First-principles data

* Y₂FeCoSi₂ (space group P4̄m2): r2SCAN unscreened Drude plasma energy 3.24 eV, lowest principal unscreened plasma frequency 2.72 eV, lowest plasmon frequency 16.18 eV, plasmonic figure of merit −ε′/ε″ at 633 nm 0.11, solar-weighted absorptance of an optically thick sample 50 %, visible transmittance T_vis at a film thickness of 10 nm 40 %
* CaPd₃Ge (space group P4mm): r2SCAN Ca 3d partial density of states at the Fermi level per eV per Ca atom 0.13, Pd 4d partial density of states at the Fermi level per eV per Pd atom 0.13, Ge 4s partial density of states at the Fermi level per eV per Ge atom 0.033, Ge 4p partial density of states at the Fermi level per eV per Ge atom 0.31